DFT results

Q: What does DFT (LDA) give for the (010) surface of Cu2CdGeS3Se (space group Cm) (11.7 Å film) (remark: doubtful: it includes the strain energy of another functional's geometry)?
A: The surface energy is 0.75 J/m2.

Task: estimate the DFT (PBEsol) result for a (010)-oriented surface of CuPdLa2 (space group Amm2) (7.9 Å thick film).
Answer: surface energy 1.05 J/m2

Task: estimate the hybrid DFT (HSE06) result for a (11-20)-oriented surface of B4PAsSb2 (space group R3m) (7.0 Å thick film) (remark: doubtful: it includes the strain energy of another functional's geometry).
Answer: surface energy 1.28 J/m2

Q: What does r2SCAN+rVV10 give for a (11-20)-oriented surface of AlIn4N3P2 (space group R3m) (7.3 Å thick film)?
A: The surface energy is 0.59 J/m2.

Q: What does hybrid DFT (HSE06) give for a (010)-oriented surface of GaIrYLa (space group Amm2) (10.4 Å thick film) (remark: doubtful: it includes the strain energy of another functional's geometry)?
A: The surface energy is 0.97 J/m2.

Task: estimate the EAM (force field) result for the (10-10) surface of TiPd7Cu4 (space group P-3m1) (11.1 Å film) (remark: doubtful: the cell's symmetry or starting geometry may have kept it from a lower structure).
Answer: surface energy 1.68 J/m2

Q: What does DFT (PBEsol) give for a (100)-oriented surface of CaCs2ClI3 (space group Immm) (10.7 Å thick film)?
A: The surface energy is 0.16 J/m2.

Task: estimate the MACE-MPA-0 (machine-learned potential) result for a (11-20)-oriented surface of SnCdPb2Te4 (space group R3m) (8.9 Å thick film).
Answer: surface energy 0.13 J/m2

Task: estimate the hybrid DFT (HSE06) result for the (001) surface of SrMgZn (space group P4/nmm) (8.0 Å film) (remark: doubtful: it includes the strain energy of another functional's geometry).
Answer: surface energy 0.37 J/m2

Task: estimate the PET-OMat-S (machine-learned potential) result for a (10-10)-oriented surface of Ni2RhTe6 (space group P-31m) (11.6 Å thick film).
Answer: surface energy 0.60 J/m2

Task: estimate the DFT (r2SCAN) result for a (001)-oriented surface of Ga6VTi5 (space group Immm) (11.7 Å thick film).
Answer: surface energy 1.51 J/m2

Q: What does DFT (PBEsol) give for the (110) surface of PtNi8 (space group I4/mmm) (10.6 Å film)?
A: The surface energy is 2.67 J/m2.

Q: What does DFT (PBEsol) give for the (11-20) surface of SrMgPd4Sn2 (space group R-3m) (11.3 Å film)?
A: The surface energy is 1.03 J/m2.

Task: estimate the SevenNet-0 (machine-learned potential) result for a (110)-oriented surface of Bi2AgF8 (space group C2/m) (3.5 Å thick film).
Answer: surface energy 0.12 J/m2

Q: What does DFT (r2SCAN) give for a (001)-oriented surface of RuNb2 (space group I4/mmm) (9.6 Å thick film)?
A: The surface energy is 3.29 J/m2.

Q: What does DFT (PBEsol) give for a (10-10)-oriented surface of MgSr5 (space group R32) (8.1 Å thick film)?
A: The surface energy is 0.38 J/m2.

Task: estimate the r2SCAN+SOC result for the (10-10) surface of MgPb2Se3 (space group P-3m1) (10.8 Å film).
Answer: surface energy 0.42 J/m2

Task: estimate the DFT (r2SCAN) result for a (11-20)-oriented surface of CoAs2O6 (space group P-31m) (7.2 Å thick film) (remark: not the ground state).
Answer: surface energy 1.36 J/m2

Task: estimate the DFT (LDA) result for a (100)-oriented surface of Pb4S2SeTe (space group C2/m) (21.1 Å thick film) (remark: doubtful: it includes the strain energy of another functional's geometry).
Answer: surface energy 0.70 J/m2

Task: estimate the DFT (PBEsol) result for a (001)-oriented surface of In9Rh2 (space group P2_1/c) (14.5 Å thick film).
Answer: surface energy 0.91 J/m2

Q: What does vdW-DF2 give for a (110)-oriented surface of CuCo2Nb (space group Fm-3m) (10.2 Å thick film) (remark: doubtful: it includes the strain energy of another functional's geometry)?
A: The surface energy is 1.92 J/m2.

Task: estimate the PET-MAD-S 1.6 (machine-learned potential) result for a (110)-oriented surface of chalcopyrite SnCdSb2 (13.8 Å thick film).
Answer: surface energy 0.48 J/m2

Task: estimate the HSE12s result for a (100)-oriented surface of Ir5Ta (space group Cmmm) (5.8 Å thick film) (remark: doubtful: it includes the strain energy of another functional's geometry).
Answer: surface energy 3.73 J/m2

Task: estimate the DFT (r2SCAN) result for a (11-20)-oriented surface of IrLiCs2Br6 (space group P-3m1) (14.9 Å thick film).
Answer: surface energy 0.18 J/m2

Q: What does SevenNet-l3i5 (machine-learned potential) give for a (001)-oriented surface of AuSb (space group Pnma) (11.2 Å thick film)?
A: The surface energy is 0.22 J/m2.

Q: What does PET-OMat-S (machine-learned potential) give for a (010)-oriented surface of MoTi3C4 (space group C2/m) (4.6 Å thick film)?
A: The surface energy is 3.27 J/m2.

Task: estimate the r2SCAN+rVV10 result for the (110) surface of RhCo (space group I41/amd) (9.0 Å film).
Answer: surface energy 2.71 J/m2

Task: estimate the hybrid DFT (HSE06) result for a (110)-oriented surface of Al2FeSc (space group P4/mmm) (8.3 Å thick film) (remark: doubtful: it includes the strain energy of another functional's geometry).
Answer: surface energy 1.43 J/m2

Task: estimate the DFT (PBEsol) result for a (110)-oriented surface of GaPdLa2 (space group P4/mmm) (5.1 Å thick film).
Answer: surface energy 0.88 J/m2

Q: What does HISS give for a (110)-oriented surface of AlAg4 (space group I4/m) (4.5 Å thick film) (remark: doubtful: it includes the strain energy of another functional's geometry)?
A: The surface energy is 1.06 J/m2.

Q: What does EAM (force field) give for the (0001) surface of Mg3Zr4 (space group P63/m) (12.4 Å film)?
A: The surface energy is 1.22 J/m2.

Task: estimate the r2SCAN+SOC result for a (100)-oriented surface of MgBa2P2 (space group Cmc2_1) (4.4 Å thick film) (remark: doubtful: it includes the strain energy of another functional's geometry).
Answer: surface energy 0.61 J/m2